an intermediate of the gas-phase ligand exchange AlF3 + Al(CH3)3 → Al(CH3)F2 + Al(CH3)2F, singlet, with both the old and the new bonds | PW6B95-D3(BJ)//ωB97X-D3(BJ) (remark: not checked against measurements) | H_rel (298 K, separated reactants as zero) -166.0 kJ mol⁻¹
3-layer stack of H-MoTe2 in AbA BcB CaC stacking, stacking listed bottom to top, anions in uppercase | HSE06 on r²SCAN+rVV10 geometries (remark: not checked against measurements) | VBM at K relative to the vacuum level above -5.206 eV | layer 1 contribution to the VBM (layers counted from the bottom) 0.00 % | layer 2 contribution to the VBM (layers counted from the bottom) 1 % | layer 3 contribution to the VBM (layers counted from the bottom) 99 % | E_CBM(0.60 Γ→K) − E_vac (top side) -3.803 eV | layer-resolved CBM weight (layer 1, numbered bottom to top) 38 %
intermetallic Pt2CuIn (P4/mmm, No. 123), (001) single crystal, transport along [100], fully diffuse surface scattering (p = 0) | r²SCAN + a Boltzmann size-effect model (remark: not checked against measurements; its bulk resistivity comes from a calculation that missed its lab check) | square-wire resistivity at 295 K and 5 nm linewidth 42.0 μΩ·cm | square-wire resistivity at 295 K and 10 nm linewidth 26.2 μΩ·cm | square-wire resistivity at 295 K and 20 nm linewidth 17.7 μΩ·cm
Gd-doped polar orthorhombic Hf0.5Zr0.5O2 (Pca2₁) with Gd on 6.25% of cation sites and charge-compensating vacancies on 1.56% of O sites, (111) film, +2% biaxial strain, Hf15Zr15Gd2O63 SQS cell, homogeneous polarization switching via Pbcm with O crossing the cation planes | DFT-PBEsol (remark: the same calculation in r2SCAN+rVV10 missed its lab check; real films switch at far lower fields) | intrinsic Ec from the steepest slope of the path (forward) 18.6 MV/cm | intrinsic coercive field from the maximum slope of the switching path, backward 17.3 MV/cm
a free-standing (100) film of 6 cation layers cut from non-polar orthorhombic (Pbcn) HfO2, indexed on a 4.9 × 5.7 × 5.2 Å cell, at +3% biaxial strain, bare | r²SCAN+rVV10 (remark: this method missed its lab check) | percentage change from bulk in the separation of cation layers 1 and 2 (labelled from the surface inwards, mean of upper and lower faces) -0.6 % | percentage change from bulk in the separation of cation layers 2 and 3 (labelled from the surface inwards, mean of upper and lower faces) -0.2 % | percentage change from bulk in the separation of cation layers 3 and 4 (labelled from the surface inwards, mean of upper and lower faces) -0.2 %
second transition state in the aqueous cleavage of the Si-N bond of Si(NH2)2(OH)-NHSiH3 (a cluster model of silicon nitride) by NH2OH (by its O), 3 further explicit waters, etchant at 1 mol/L, associative path; at this point: H transfer | ωB97M-V/SMD//B3LYP-D4 | Si(central)–N(leaving) Wiberg index 0.74 | intrinsic atomic orbital (IAO) charge on the Si center 1.73 e | q_IAO(leaving N) -1.18 e
bare (101) surface of anatase TiO2, surface Ti atom (bonded to 5 O, and to Cl of the adsorbate; 0.8 Å below the adsorbate-free surface's top heavy atom) beside the adsorbed product of the step MoO2Cl2 → MoO2Cl* + Cl*, 0.86 nm⁻² coverage | PBEsol ΔSCF on r²SCAN+rVV10 geometries (remark: its lab check passed, but had no case like this; its calibration, in a metal, may not carry over; the product may have lower forms; less sure for a transition metal in a compound) | Ti 2p3/2 core ionization energy (relative to the vacuum level of the surface with no adsorbate, calibrated using one experimental peak) 462.80 eV
Ti + Mn system (two neutral atoms in free space), state: lowest found, energy reference: free atoms | scalar-relativistic Hartree-Fock (remark: not checked against measurements) | interaction energy at a separation of 1.8 Å 5.354 eV
the reaction CHOH* → CH* + OH* on Si-terminated hexagonal MoSi2(10-11) | rev-vdW-DF2 (remark: not checked against measurements) | energy change of the surface reaction, each species adsorbed on its own -1.50 eV
the aqueous half-reaction [Ru(NH3)4(H2O)2]³⁺ + e⁻ ⇌ [Ru(NH3)4(H2O)2]²⁺ | ωB97M-V/SMD//B3LYP-D4 with 12 explicit outer waters (remark: the method's mean absolute error on like measurements is 0.19 V) | E⁰ vs. standard hydrogen electrode 0.20 V
hydroxylated monoclinic ZrO2(-111), with 4.5 bridging OH per nm², reaction [C4H8O]H* + MoO2Cl2 → [C4H8O]MoO2Cl* + HCl at a full inhibitor layer of butanal (bound by butanal + H* → C4H9O*; 3.0 per nm²), 1.33 nm² cell, gas at 10 Pa | transition-state theory on rev-vdW-DF2//r²SCAN+rVV10 (remark: not checked against measurements; with estimated vibrations) | Arrhenius parameter Ea for the rate constant from the adsorbed state at 400 °C 0.26 eV | log10(k/s⁻¹) from the adsorbed state at 400 °C 11.2 | log10 of the rate constant of the reverse reaction in s⁻¹ at 400 °C 8.4 | log10 of the reactive sticking probability at 400 °C -0.1
phosphorus-doped oxide (PSG) with 1 P per 8 Si (Si32P4O74 cell), one triplet O2 molecule | PBE0-D3(BJ) on r²SCAN+rVV10 geometries (remark: not checked against measurements; the glass is a bond-switching model; the search can miss sites where the gas takes an electron or reacts) | gas permeation barrier, taken as the maximum insertion energy along the easiest path through the glass with respect to the free gas (median of 5 supercells) 0.77 eV | median percolation barrier for diffusion through 5 glass cells, each measured from its deepest site 0.95 eV
near-interface Ga dangling bond backed by three N, Si3N4 on GaN(1-100), 0.7 Å into the GaN from interface 1, total charge 0, reaction: Ga• + H2 → Ga-H + H | DFT-HSE06 (remark: one path at one site in one model; a doubtful saddle; no saddle lies above both ends; not checked against measurements) | ΔETS vs. DB⁰ + H2(g) 1.74 eV
reaction N(CH3)2* + O* → CH3NCH2* + OH* on the Mo(110) surface | rev-vdW-DF2 (remark: this method missed its lab check; a lower path, on which other bonds change too, may exist) | activation barrier from reactants adsorbed at infinite separation 1.34 eV
Al substituting for In, with extra H, close to the interface of amorphous Al2O3 with bixbyite-type In2O3(001), at a depth of 6.6 Å from interface 1 in bixbyite In2O3 | DFT-HSE06 (remark: one site in one model; its depth differs with its charge; not checked against measurements) | binding energy (positive if bound) relative to interstitial H 7.3 Å into the bixbyite In2O3 (Fermi level at the VBM of bixbyite In2O3) -0.25 eV
Ga2O3 in the amorphous phase, Ga atom (neighbours O at 1.88, 1.89, 1.94, 1.95 and 1.99 Å; nearest metal Ga at 2.90 Å; 2.34 Å from the defect) at interstitial H (charge 0; as H on metal; nearest metals Ga at 1.8 Å, Ga at 2.3 Å, Ga at 2.7 Å, Ga at 3.0 Å and Ga at 3.0 Å) | DFT-r2SCAN (remark: a learned potential made the glass; this form is never the stable one in HSE06) | s-projected atomic spin population (PAW sphere) -0.002 electrons | np↑ − np↓ within the atomic PAW sphere 0.000 electrons | spin-up minus spin-down d occupation in the atom's PAW sphere 0.004 electrons
decomposition of surface-bound BHCl2 to surface-bound BCl2 and hydrogen adatom on Cu(111) | optB88-vdW//rev-vdW-DF2 (remark: the same calculation in rev-vdW-DF2 missed its lab check) | Ea from the adsorbed reactant 0.59 eV | TS energy vs. gas-phase reactant -0.03 eV
magnesium fluoride MgF2 (P42/mnm, No. 136), cleavage along the (101) plane, rutile structure, cleaved between atomic layers 1.00 Å apart, both surfaces F-terminated | HSE06 on r²SCAN geometries (remark: not checked against measurements) | Griffith work of fracture after relaxation in a 1×1 in-plane cell (both fracture surfaces together) 1.551 J m⁻²
gaseous ReCl5, name: rhenium pentachloride | binary-encounter-Bethe (BEB) theory on Hartree-Fock orbitals with an ωB97M-V threshold (remark: not checked against measurements; its ionization threshold is unsure; Hartree-Fock's electronic state may differ from DFT's) | total cross section for ionization by electron impact at 70 eV 18.8 Å² | total cross section for ionization by electron impact at 100 eV 18.2 Å² | total cross section for ionization by electron impact at 200 eV 14.4 Å² | total cross section for ionization by electron impact at 500 eV 8.35 Å² | total cross section for ionization by electron impact at 1000 eV 5.04 Å²
cyclo[C(C(CH2)(CH3))CHCHC(CH3)(O)CHCH]_ad → cyclo[C(C(CH)(CH3))CHCHC(CH3)(O)CHCH]_ad + H_ad on the (10-11) surface of Ru | RPBE//rev-vdW-DF2 (remark: not checked against measurements) | energy change of the surface reaction, each species adsorbed on its own 0.02 eV
gas-phase abstraction pathway from SiH2Cl2 + SiH3 to SiH2Cl + SiH3Cl | transition-state theory with Eckart tunneling on r²SCAN-D4//ωB97X-D3(BJ) | log10 rate constant (cm3 molecule-1 s-1, 100 °C, high-P limit) -22.2 | log10 rate constant (cm3 molecule-1 s-1, 200 °C, high-P limit) -20.3 | log10 rate constant (cm3 molecule-1 s-1, 300 °C, high-P limit) -19.0 | log10 rate constant (cm3 molecule-1 s-1, 400 °C, high-P limit) -18.1
low-density non-crystalline InGaZnO4 (mass density 4.75 g/cm³), O atom (bonded to 1 In and 2 Ga; 3.97 Å from the defect) at interstitial H (charge -1; as a hydroxyl; nearest metals Zn at 2.6 Å, In at 2.8 Å, In at 2.8 Å, Zn at 2.9 Å and Zn at 3.1 Å) | DFT-r2SCAN (remark: such values missed their lab check; a learned potential made the glass; it may ionize in a larger cell; metals trap two of the electrons, and in HSE06 such forms are almost never as stable as charge +1) | ¹⁷O C_Q 5.35 MHz | quadrupolar asymmetry 0.60
the gas-phase ion-pair formation e⁻ + allyl → CH2CHCH⁺ (rearranged) + H⁻ + e⁻, parent molecule: allyl radical | CCSD(T)//ωB97X-D3(BJ) (remark: not checked against measurements) | thermodynamic threshold energy at 0 K 11.34 eV
CH3CH2CH2CH3 on Al/Sc-terminated Al3Sc(111) | rev-vdW-DF2 | C-C bond length of the adsorbed species 1.53 Å
α-quartz GeO2, As interstitial defect | DFT-HSE06 (remark: a lower state may be missing; the host's gap may be too narrow; this method missed its lab check) | ε(+3/+1) − Ev 2.76 eV | Ec − ε(+3/+1) 3.10 eV | ε(+1/-1) − Ev 4.32 eV | Ec − ε(+1/-1) 1.53 eV
the gas-phase dissociative ionization e⁻ + MoBr4 → MoBr3 + Br⁺ + 2 e⁻ | PBE0-D3(BJ)//ωB97X-D3(BJ) (remark: not checked against measurements) | thermodynamic threshold energy at 0 K 14.64 eV
gas-phase abstraction Si(CH3)3(N(CH3)2) + CH3 → Si(CH2)(CH3)2(N(CH3)2) + CH4 | ωB97M-V//ωB97X-D3(BJ) | enthalpy change of the reaction at 298 K -15.1 kJ mol⁻¹ | ΔrG(100 °C, 1 bar) -14.3 kJ mol⁻¹ | ΔrG(200 °C, 1 bar) -13.7 kJ mol⁻¹ | ΔrG(300 °C, 1 bar) -13.1 kJ mol⁻¹ | ΔrG(400 °C, 1 bar) -12.3 kJ mol⁻¹
amorphous Si3N4 with 4.3 NH2 and 4.3 NH per nm², etch step (*N)3SiF + HF(g) + H2O(g) → (*N)2SiF2 + *NH + H2O(g) (HF breaking the Si-N back bond, with H2O as the proton's relay), at a site where one Si atom starts bonded to F at 1.59, N at 1.73, N at 1.76, N at 1.78 Å, 1.16 nm² cell | transition-state theory on rev-vdW-DF2//r²SCAN+rVV10 (remark: r2SCAN+rVV10 missed its lab check on barriers; its edge-sharing tetrahedra may be unusually reactive; one patch of a glass that a learned potential made; one site of one small amorphous model; the surface is metastable, as it has a lower form) | log10 of the rate coefficient in s⁻¹ for crossing the activation barrier from the adsorbed state, 25 °C -7.7 | log10 of the rate coefficient in s⁻¹ for crossing the activation barrier from the adsorbed state, 250 °C 1.2 | log10 of the rate coefficient in s⁻¹ for crossing the activation barrier from the adsorbed state, 600 °C 6.0
Rh + W system (two neutral atoms in free space), state: lowest found, energy reference: free atoms | scalar-relativistic Hartree-Fock (remark: not checked against measurements; lacks spin-orbit coupling, which matters here) | interaction energy at a separation of 1.8 Å 5.511 eV | interaction energy at a separation of 2 Å 3.104 eV
clean (100)-oriented TiN surface, reaction Hthd → C11H19O2* + H* (by C-H scission, with the H going to the surface's N; Hthd = 2,2,6,6-tetramethyl-3,5-heptanedione (enol)), at a gas pressure of 10 Pa, in a 1.78 nm² simulation cell | transition-state theory on r²SCAN+rVV10 (remark: this method missed its lab check on sticking probabilities; with estimated vibrations) | log10 A (s⁻¹), reaction from the adsorbed state, 250 °C 14.4 | log10(k/s⁻¹) from the adsorbed state at 250 °C -4.6
AlH(CH3)F* decomposition to Al(CH3)F* + H* on Al3Ti(110) | non-spin-polarized r²SCAN+rVV10//rev-vdW-DF2 in VASP (remark: the same calculation in rev-vdW-DF2 missed its lab check; these minima needn't be the lowest) | intrinsic forward barrier from the minimum immediately before the transition state 0.390 eV | reverse barrier from the local minimum just after the transition state 0.122 eV
Be-substituted rocksalt MgO (2 Be_Mg per 16-f.u. cell), one quasirandom P1 structure, (001) film strained to match the NbN lattice in plane | r²SCAN+rVV10 (remark: not checked against measurements) | proportion of the valence band edge derived from oxygen states 0.98 | proportion of the conduction band edge derived from oxygen states 0.51 | proportion of the conduction band edge derived from magnesium states 0.42 | proportion of the conduction band edge derived from beryllium states 0.07